At the HSE06 level, N on O's site in a stack of amorphous HfO2 and amorphous SiO2 between TiN(001) electrodes with 1.7 more O per nm² (9.2 Å from the electrode's outer plane at interface 2 (with the amorphous SiO2) and 1.6 Å from the boundary between the oxides, in the amorphous SiO2, at a site bonded to 2 Si, 8.6×10¹³ per cm²) (remark: one site in one model; includes a wider rearrangement of the stack; a lone defect's would differ; not checked against measurements) shows a formation energy at the metal gate Fermi level, chemical potentials from N<sub>2</sub> and O<sub>2</sub> molecules of 2.06 eV.